When CH₂CCH* on Si-terminated CoSi₂(111) is calculated with rev-vdW-DF2, the shortest interfacial C–Si bond, adsorbate C to surface Si is 1.85 angstrom, the shortest interfacial C–Co bond, adsorbate C to surface Co is 2.05 angstrom, the r(C–H) within the adsorbate is 1.10 angstrom and the longest C-C bond length in the adsorbate is 1.52 angstrom.

When chain-C6 adsorbed on Si-terminated tetragonal MoSi2(112) (chain-C6: a chain of bare carbon atoms) is calculated with rev-vdW-DF2, the shortest interfacial C–Si bond, adsorbate C to surface Si is 1.83 angstrom, the shortest interfacial C–Mo bond, adsorbate C to surface Mo is 2.22 angstrom and the longest C-C bond length in the adsorbate is 1.47 angstrom.

We ran rev-vdW-DF2 on CH₃/C49-TiSi₂(021) (Si-terminated, a < c < b) and found that its shortest interfacial C–Si bond, adsorbate C to surface Si is 1.91 angstrom, its shortest interfacial H–Ti bond, adsorbate H to surface Ti is 2.15 angstrom and its d_max(C-H) within the adsorbate is 1.13 angstrom.

When CpH adsorbed on bare NiSi(010), in the setting Pnma, whose b is the shortest axis (coverage 0.89 per nm², intact) is calculated with rev-vdW-DF2 (remark: the thin slab distorts; the surface is metastable, as it has a lower form), the closest bonding distance of adsorbate C to surface Si is 1.92 angstrom.